Simulation summary

With HSE06+D3, we obtain for a free-standing 2D crystal of PbFCl-type BiOBr (2L) a nearest-neighbor distance averaged over all atoms of 2.601 Å, a geometric thickness (center to center of the outermost atoms) of 14.29 Å and an average interlayer spacing of 8.597 Å.
Calculations on a (001) film of Y2PtSi (about 7 Å thick (on the ordered crystal's own axes), with Sc for the outermost Y) with DFT (PBEsol) yield a nearest-neighbor distance averaged over all atoms of 2.708 Å, a geometric thickness (center to center of the outermost atoms) of 5.404 Å and a nearest-neighbour separation between a substitutional atom and the host film of 2.622 Å.
With HSE06+D3, we obtain for a free-standing 2D crystal of HfZrS3Te (Pm) (1-layer slab) a nearest-neighbor distance averaged over all atoms of 2.586 Å, a geometric thickness (center to center of the outermost atoms) of 3.461 Å, a unit-cell parameter a of 3.730 Å and a b-axis lattice constant of 12.86 Å.
Calculations on a (10-11) slab of Mn3Ge2 (R-3m) (8.4 Å thick film) with DFT (PBEsol) (remark: doubtful) yield a nearest-neighbor distance averaged over all atoms of 2.402 Å, a z_max − z_min of the slab's atomic positions of 7.601 Å and a minimum interatomic distance of 2.340 Å.
Calculations on a (10-11)-oriented film of HfB2 (thickness ~15 Å, Zr replacing the outermost Hf atoms) with DFT (PBEsol) yield a nearest-neighbor distance averaged over all atoms of 2.008 Å, a geometric thickness (center to center of the outermost atoms) of 13.24 Å and a nearest-neighbour separation between a substitutional atom and the host film of 2.416 Å.
Calculations on a (010) slab of Y3Zn2Si4 (C2/m) (8.1 Å thick film) with r2SCAN meta-GGA yield a nearest-neighbor distance averaged over all atoms of 2.576 Å, a z_max − z_min of the slab's atomic positions of 6.588 Å and a minimum interatomic distance of 2.339 Å.
With HSE06 hybrid DFT, we obtain for a (0001) slab of CdPbO3 (R-3) (10.0 Å thick film) a nearest-neighbor distance averaged over all atoms of 2.143 Å, a z_max − z_min of the slab's atomic positions of 8.041 Å and a minimum interatomic distance of 2.103 Å.
Calculations on the (11-20) surface of IrNiSi4 (R-3m) (7.8 Å film) with r2SCAN meta-GGA yield a nearest-neighbor distance averaged over all atoms of 2.360 Å, a z_max − z_min of the slab's atomic positions of 6.004 Å and a minimum interatomic distance of 2.312 Å.
Calculations on the (10-10) surface of Pt3GeBi5 (P31m) (17.1 Å film) with r2SCAN meta-GGA yield a nearest-neighbor distance averaged over all atoms of 2.625 Å, a z_max − z_min of the slab's atomic positions of 15.45 Å and a minimum interatomic distance of 2.421 Å.
With r2SCAN meta-GGA, we obtain for a (110) slab of Hf2Pd2Au (Cmcm) (9.3 Å thick film) a nearest-neighbor distance averaged over all atoms of 2.669 Å, a z_max − z_min of the slab's atomic positions of 8.321 Å and a minimum interatomic distance of 2.554 Å.
Calculations on the (11-20) surface of BaZnGa (P63/mmc) (4.4 Å film) with r2SCAN meta-GGA yield a nearest-neighbor distance averaged over all atoms of 2.763 Å, a z_max − z_min of the slab's atomic positions of 2.436 Å and a minimum interatomic distance of 2.376 Å.
Calculations on the (110) surface of La2ScAg (P4mm) (20.1 Å film) with r2SCAN meta-GGA yield a nearest-neighbor distance averaged over all atoms of 3.077 Å, a z_max − z_min of the slab's atomic positions of 17.88 Å and a minimum interatomic distance of 2.771 Å.
Calculations on a (100) slab of ThZn4 (I4/mmm) (6.3 Å thick film) with r2SCAN meta-GGA yield a nearest-neighbor distance averaged over all atoms of 2.622 Å, a z_max − z_min of the slab's atomic positions of 4.288 Å and a minimum interatomic distance of 2.389 Å.
Calculations on a (0001) slab of MoRu2 (P6_3/mmc) (6.5 Å thick film) with r2SCAN meta-GGA yield a nearest-neighbor distance averaged over all atoms of 2.607 Å, a z_max − z_min of the slab's atomic positions of 4.144 Å and a minimum interatomic distance of 2.607 Å.
Calculations on a (100) slab of Ta2Co2Al (P4/mbm) (10.2 Å thick film) with r2SCAN meta-GGA yield a nearest-neighbor distance averaged over all atoms of 2.491 Å, a z_max − z_min of the slab's atomic positions of 8.750 Å and a minimum interatomic distance of 2.409 Å.
With r2SCAN meta-GGA, we obtain for a (010) slab of TiSiGe (Fdd2) (10.8 Å thick film) a nearest-neighbor distance averaged over all atoms of 2.575 Å, a z_max − z_min of the slab's atomic positions of 8.901 Å and a minimum interatomic distance of 2.545 Å.
Calculations on a (100) slab of Ni3Sn2Sb (Cmcm) (5.9 Å thick film) with r2SCAN meta-GGA yield a nearest-neighbor distance averaged over all atoms of 2.521 Å, a z_max − z_min of the slab's atomic positions of 3.890 Å and a minimum interatomic distance of 2.495 Å.
With r2SCAN+D3(BJ), we obtain for a free-standing 2D crystal of GeSeTe (Pmm2) (1-layer slab) a nearest-neighbor distance averaged over all atoms of 2.461 Å, a geometric thickness (center to center of the outermost atoms) of 3.174 Å, a unit-cell parameter a of 3.756 Å and a b-axis lattice constant of 3.931 Å.
With r2SCAN meta-GGA, we obtain for the (100) surface of Nb2CoSi2 (C2/m) (8.4 Å film) a nearest-neighbor distance averaged over all atoms of 2.406 Å, a z_max − z_min of the slab's atomic positions of 7.939 Å and a minimum interatomic distance of 2.172 Å.
Calculations on a (001) slab of MoCoNi2 (Cmcm) (6.2 Å thick film) with r2SCAN meta-GGA yield a nearest-neighbor distance averaged over all atoms of 2.441 Å, a z_max − z_min of the slab's atomic positions of 4.087 Å and a minimum interatomic distance of 2.421 Å.
With HSE06+D3, we obtain for a sheet of BiSe2 (C2/m) (1 layer) a nearest-neighbor distance averaged over all atoms of 2.564 Å, a geometric thickness (center to center of the outermost atoms) of 3.342 Å, a unit-cell parameter a of 4.196 Å and a b-axis lattice constant of 15.58 Å.
With r2SCAN meta-GGA, we obtain for a (10-10) slab of Zr3Ir2PdAl3 (P-62m) (12.3 Å thick film) a nearest-neighbor distance averaged over all atoms of 2.632 Å, a z_max − z_min of the slab's atomic positions of 10.82 Å and a minimum interatomic distance of 2.554 Å.
With r2SCAN meta-GGA, we obtain for a (101) slab of ScTi4In5 (P4/mmm) (11.9 Å thick film) (remark: doubtful) a nearest-neighbor distance averaged over all atoms of 2.887 Å, a z_max − z_min of the slab's atomic positions of 11.06 Å and a minimum interatomic distance of 2.666 Å.
Calculations on a (110) slab of Ti3Mo2Pt (P4/mmm) (4.4 Å thick film) with r2SCAN meta-GGA yield a nearest-neighbor distance averaged over all atoms of 2.579 Å, a z_max − z_min of the slab's atomic positions of 2.186 Å and a minimum interatomic distance of 2.569 Å.